Calculated properties

r2SCAN+rVV10 predicts that Li4FeN2 (Immm) has an enthalpy of formation of -0.37 eV per atom. DFT-PBEsol predicts that CuCo (Pmma) has an enthalpy of formation of 0.17 eV per atom. PET-MAD-S 1.6 (machine-learned potential) predicts that SnZnN<sub>2</sub> (R3m, no. 160) has an enthalpy of formation of -0.02 eV per atom. rev-vdW-DF2 gives SiSe<sub>2</sub> (P-3m1, no. 164) an enthalpy of formation of -0.33 eV per atom. In the lab, SiSe2 (phase not stated) shows a formation enthalpy of -177.6 kJ/mol (single crystal, 298.15 K, fluorine combustion calorimetry). MS0 gives Hg<sub>3</sub>Sn<sub>3</sub>Se<sub>2</sub>Te<sub>4</sub> (C2/m, no. 12) (ordered C2/m structure with 33% unlike-atom pairs) (remark: doubtful: it includes the strain energy of another functional's geometry) an enthalpy of formation of -0.18 eV per atom. OFR2 predicts that Al<sub>4</sub>Cu<sub>3</sub>Pt (Im-3m, no. 229) has an enthalpy of formation of -0.39 eV per atom. PET-OMAD-S (machine-learned potential) predicts that SnCa<sub>2</sub>SiP<sub>4</sub> (I-4, no. 82) has an enthalpy of formation of -0.57 eV per atom. WC predicts that ZnAu2Ga (P63/mmc) (remark: doubtful: it includes the strain energy of another functional's geometry) has an enthalpy of formation of -0.15 eV per atom. DFT-HSE06 gives Ni<sub>4</sub>VHf<sub>3</sub> (P4/mmm, no. 123) (remark: doubtful: it includes the strain energy of another functional's geometry) an enthalpy of formation of -0.30 eV per atom. PET-MAD-S 1.6 (machine-learned potential) predicts that Ba4Hf3Se10 (I4/mmm) has an enthalpy of formation of -1.95 eV per atom. MACE-MPA-0 (machine-learned potential) predicts that CdHg3Zn4Se8 (P3m1) has an enthalpy of formation of -0.49 eV per atom. DFT (LDA) predicts that In<sub>2</sub>Co<sub>2</sub>Pd<sub>3</sub> (C2/m, no. 12) (remark: doubtful: it includes the strain energy of another functional's geometry) has an enthalpy of formation of -0.15 eV per atom.